DFT results

compound; symmetry; case; theory; result; measured
Nb2Mn4GeSi; P4/mmm, tetragonal; -; LDA; "N(E) within ~0.2 eV of EF 1.011 states/eV per atom; largest local spin magnetic moment μ_spin 0.000 Bohr magnetons"; -
V2GaS4; I41/amd, tetragonal; -; PBEsol; bulk modulus B 96 GPa; -
Pb2Cd2SSe3; Cm, monoclinic; at a pressure of 1.5 GPa; HSE06; calculated direct band gap 1.379 eV; -
CmPt2; Fd-3m; -; rVV10; net magnetization 2.3 Bohr magnetons per atom; -
CuAu-type In0.5Ga0.5P; -; -1.2% isotropic strain within the (001) plane; PBE0@PBE; calculated energy gap 2.5 eV; In0.5Ga0.5P (phase not stated): band gap 1.83 eV (p-type)
Cs2SrF4; I4/mmm, tetragonal; -; r2SCAN; "a 4.739 Å; lattice constant c 14.95 Å; ρ_calc 4.249 g/cm^3; ⟨dNN⟩ 2.519 Å"; -
HgMg3Se3Te; P3m1; -; PET-OMat-S (machine-learned potential); heat of formation -0.9 eV/atom; -
La3Cu4Sn4; I-43m, cubic; -; HSE06; N(E) within ~0.4 eV of EF 0.458 states/eV per atom; -